## lithium boron nitride in P4₂/mnm
derived from the RPA on formation and cohesion (on PBEsol's orbitals) results
random-phase approximation (RPA) formation energy E_f normalized per N atom: -2.70 eV

## wurtzite-derived Mg₂SbN₃ in Cmc2₁
derived from the RPA on formation and cohesion (on PBEsol's orbitals) results
random-phase approximation (RPA) formation energy E_f normalized per N atom: -0.92 eV